First-principles data

- GaCr8Ta3 (P3m1, #156), neutral chromium vacancy defect (site 2 of 4), supercell size: 36 atoms, reference: pure elements: r2SCAN+rVV10 formation energy 2.25 eV
- Mn3Fe (P63/mmc), (10-11) surface, 11.5 Å film: optB86b-vdW (remark: doubtful: it includes the strain energy of another functional's geometry) E_surf 3.73 J m⁻²
- barium silicide (BaSi2) (P4332, #212), substitutional arsenic impurity at the silicon site, 1 out of 16: DFT-PBEsol (remark: doubtful) net magnetic moment of the simulation cell (spin only) 0.275 Bohr magnetons, maximum spin magnetic moment on a single atom 0.014 Bohr magnetons
- Zn2AuY3(11-20) surface (P-3m1, #164), 7.5 Å thick layer: r2SCAN+SOC WF 3.62 eV
- ordered Mg0.75Hg0.25S (Cmmm, #65), substitutional nitrogen impurity at the sulfur site (next to 2 Hg and 4 Mg), 1 out of 16: hybrid DFT (HSE06) (remark: doubtful: it includes the strain energy of another functional's geometry) substitution energy E_sub 3.82 eV
- TiGeTe6 (C2/m, #12), 2D sheet, thickness of 2 layers: r2SCAN+D3(BJ) energy of cleavage 0.37 J m⁻²
- NbRhO4(010) surface (P2/c, #13), 11.4 Å thick layer: BEEF-vdW theoretical minimum direct energy gap 0.923 eV
- RuTi2 (I4/mmm, #139), substitutional tantalum impurity at the titanium site, 1 out of 18: DFT (r2SCAN) substitution energy E_sub 0.06 eV